DFT results

Compound	Symmetry	System	Theory	Near-Fermi-level density of states (DOS, window half-width ≈ 0.2 eV) [states/eV per atom]
Hf4TiC5	I4/m	(100) surface, 10.8 Å film	DFT (PBEsol)	0.195
tetragonal RuPd2NiGe2 (100)	P42/nmc, no. 137	7.3 Å thick film	HSE06 hybrid DFT	0.299
Ru2IrO6	P-3m1	(0001) surface, 8.2 Å film	DFT-LDA	0.370
tetragonal Mg2PdBi (110)	P4/mmm, no. 123	4.6 Å thick film	DFT-LDA	0.367